First-principles data

Compound, Symmetry, Method, Remark, Atomic volume [Å³/atom]
AuAgSn₂, "Pmma, no. 51", PET-OMat-S (machine-learned potential), -, 24.1
ZrWS₂Se₂, "Pm, no. 6", GFN1-xTB (tight binding), doubtful: it relaxed to a cell whose proportions differ from the given one's by over 8%, 20.2